DFT results

Within PBE, the (110) face of CoFe [Pm-3m, #221] (7.7 Å slab) (remark: doubtful: the cells may differ in a second way, such as a distortion that only some of them made, so their differences needn't come from the stated change) is found to have a density of states within about 0.2 eV of the Fermi level of 2.836 states/eV per atom. Within LDA, Zr2TaWC4 [P-1] is found to have a density of states within about 0.4 eV of the Fermi level of 0.316 states/eV per atom. An Ag-on-Cu substitution (Ag_Cu) in CuRh2S4 [I41/amd, #141] (1 in every 4 substituted) was studied in PBEsol, where its lattice constant a equals 6.910 Å, its lattice constant c equals 9.819 Å, its mean distance from the doped site to its 4 nearest neighbours equals 2.402 Å and its change in volume per atom equals 2.100 %. Within r²SCAN, SrPt2 [Fd-3m] is found to have a formation energy of -0.95 eV per atom. Within rev-vdW-DF2, an O-on-F substitution (O_F) (1-fold site) in SnF4 [I4/mmm, #139] (5% O doping, +0.8% biaxial strain in the (001) plane) is found to have a net spin moment of the cell of 1 μB. Within RPBE, the (110) surface of W2Ni [I4/mmm] (9.0 Å film) is found to have a work function of 4.83 eV. The (100) face of In5As3Sb2 [I-4m2, #119] (6.7 Å slab) was studied in MACE-MPA-0+D3(BJ) (machine-learned potential), where its surface energy equals 0.63 J/m². NaMgAs [P4/nmm, #129] was studied in HSE03, where its calculated smallest direct gap equals 1.514 eV. The (0001) surface of La3Y [P63/mmc] (9.0 Å film) was studied in PBE, where its density of states within about 0.2 eV of the Fermi level equals 2.502 states/eV per atom. The (11-20) surface of TaCu [R-3m] (8.3 Å film) was studied in RPBE (remark: doubtful), where its density of states within about 0.2 eV of the Fermi level equals 0.863 states/eV per atom. The (11-20) face of BeMgO2 [P3m1, #156] (9.1 Å slab) was studied in LDA, where its electron affinity equals 2.19 eV. The (100) face of TiGeSb [P4/nmm, #129] (9.2 Å slab) was studied in PBE, where its work function equals 4.22 eV.